| formula | space group | case | experiment | theory | remark | result |
|---|---|---|---|---|---|---|
| ordered Hf0.5Ti2.5N2 | C2/m, no. 12 | (11-2) facet | - | DFT-r2SCAN | - | work function Φ 3.21 eV |
| Sc2CuS | Cmcm, no. 63 | - | - | DFT-r2SCAN | - | theoretical band gap 0.00 eV |
| LiPrSb | Pnma | (111) surface | - | DFT-r2SCAN | - | surface formation energy 0.84 J/m² |
| Ba2Ca(PO4)2 | C2/m | - | - | derived from AFQMC on cohesion (with the RPA's size correction) | - | electron correlation contribution to the cohesive energy 1.94 eV atom⁻¹ |
| ZrVMo | Imma, no. 74 | (100) facet | - | DFT-r2SCAN | - | surface formation energy 2.50 J/m² |
| Cu4MnSe4 | I-42m | - | - | HSEsol | the magnetic order is undecided | highest magnetic moment on any atom 3.97 μ_B; magnetization 0.20 T; min(E_non-FM) − EFM 49 meV per magnetic atom |
| Mn3Pd7 | C2/m, no. 12 | (20-1) facet | - | DFT-r2SCAN | - | work function Φ 4.58 eV |
| Mn9Fe4Ga11 | Cmmm, no. 65 | (100) facet | - | DFT-r2SCAN | perhaps lowered by a distortion | surface formation energy 1.35 J/m² |
| Li3BP2O8 | P-1, no. 2 | (1-10) facet | - | DFT-r2SCAN | - | surface formation energy 0.57 J/m² |
| zinc-blende Ge0.5Si0.5 | - | - | - | DFT-r2SCAN | - | modulus of rigidity 64 GPa; tensile modulus 153 GPa |
| MgBe2P2 | P-3m1 | - | - | DFT-HSE06 | - | theoretical band gap 1.29 eV |
| BaIrO3 | C2/c | - | BaIrO3 (9R, C2/m): saturation moment per atom = 0.006 μB (single crystal, weak ferromagnetism, approximate, below Tc) | DFT-r2SCAN | - | highest magnetic moment on any atom 0.64 μ_B; magnetization 0.17 T; Fermi-level spin polarization magnitude 76 %; min(E_non-FM) − EFM 7 meV per magnetic atom |